r2SCAN+rVV10+SOC predicts that monoclinic C₃HClTe₃ in #14 (at p = 6 GPa) (remark: doubtful) has a hole effective mass (harmonic mean over directions) of 1.563 m₀. DFT-r2SCAN predicts that trigonal CaCu₂Se₂ in #164 (in the CaCu₂S₂ lattice) has a hole effective mass (harmonic mean over directions) of 0.330 m₀. DFT-r2SCAN gives trigonal Sr₃Al₃Ge₂TaO₁₄ in #150 (remark: doubtful) a hole effective mass (harmonic mean over directions) of 3.060 m₀. DFT (LDA) gives monoclinic ordered Ge₀.₁₂₅Si₀.₈₇₅ in #8 (ε_biax = -1.6% in the (010) plane) (remark: doubtful: the gap is so narrow that the bands may be inverted) a hole effective mass (harmonic mean over directions) of 0.221 m₀.